Computed values

At the SCAN level, Li₂RhInO₄ (space group P3̄m1) shows a computed energy band gap of 0.9 eV.

At the rev-vdW-DF2 level, NbMoS₂Se₂ (space group P6̄m2) shows a D(E) averaged from about 0.2 eV below to about 0.2 eV above EF of 0.514 states/eV per atom.